{"compound": "gas-phase dissociative ionization e⁻ + InCl(NMe2) → In(NMe2) + Cl⁺ + 2 e⁻", "method": "r2SCAN-D4//ωB97X-D3(BJ)", "remark": "not checked against measurements", "0 K thermochemical threshold energy [eV]": 15.67}
{"compound": "gas-phase electron-impact dissociative ionization Ag(N2) + e⁻ → Ag⁺ + N2 + 2e⁻", "method": "ωB97M-V//ωB97X-D3(BJ)", "remark": "not checked against measurements", "0 K thermochemical threshold energy [eV]": 7.26}
{"compound": "gas-phase ion-pair formation e⁻ + SiMeBr → SiBr⁺ + CH3⁻ + e⁻", "method": "CCSD(T)//ωB97X-D3(BJ)", "remark": "not checked against measurements", "0 K thermochemical threshold energy [eV]": 10.28}
{"compound": "dissociative (e, 2e) ionization of an isolated InH3(PH3) molecule into free PH3 and the loosely bound complex InH3⁺", "method": "r2SCAN-D4//ωB97X-D3(BJ)", "remark": "not checked against measurements", "0 K thermochemical threshold energy [eV]": 9.94}
{"compound": "gas-phase dissociative ionization e⁻ + i-C3F7I → CF3CFI⁺ + CF3 + 2 e⁻", "system": "parent molecule: heptafluoro-2-iodopropane", "method": "B2GP-PLYP-D3(BJ)//ωB97X-D3(BJ)", "remark": "this method's mean absolute error is over its lab check's limit", "0 K thermochemical threshold energy [eV]": 12.18}
{"compound": "electron-induced heterolytic cleavage of gas-phase PS into the P cation and the S anion", "method": "B2GP-PLYP-D3(BJ)//ωB97X-D3(BJ)", "remark": "not checked against measurements", "0 K thermochemical threshold energy [eV]": 12.72}
{"compound": "appearance of H⁺ from gaseous InH2 under electron impact (co-products: InH + 2 e⁻)", "method": "r2SCAN-D4//ωB97X-D3(BJ)", "remark": "not checked against measurements", "0 K thermochemical threshold energy [eV]": 15.17}
{"compound": "the gas-phase dissociative electron attachment e⁻ + SiMe(NHMe) → Si(NHMe)⁻ + CH3", "method": "B2GP-PLYP-D3(BJ)//ωB97X-D3(BJ)", "remark": "not checked against measurements; a ground state's spin is unsure", "0 K thermochemical threshold energy [eV]": 3.05}
{"compound": "the gas-phase dissociative electron attachment e⁻ + BH(PH3) → BH⁻ + PH3", "method": "CCSD(T)//ωB97X-D3(BJ)", "remark": "not checked against measurements", "0 K thermochemical threshold energy [eV]": 0.57}
{"compound": "electron-impact ion-pair formation from gas-phase ZrCl3(NC4H8) yielding ZrCl3⁻ and rearranged NC4H8⁺", "system": "ligand: pyrrolidino", "method": "ωB97M-V//ωB97X-D3(BJ)", "remark": "not checked against measurements; a ground state's spin is unsure", "0 K thermochemical threshold energy [eV]": 7.56}
{"compound": "appearance of Br⁺ from gaseous CClBrI under electron impact (co-products: CClI + 2 e⁻)", "method": "r2SCAN-D4//ωB97X-D3(BJ)", "remark": "not checked against measurements", "0 K thermochemical threshold energy [eV]": 14.33}
{"compound": "gas-phase dissociative electron attachment e⁻ + AlMeBr2 → AlBr2⁻ + CH3", "method": "r2SCAN-D4//ωB97X-D3(BJ)", "remark": "not checked against measurements", "0 K thermochemical threshold energy [eV]": 0.97}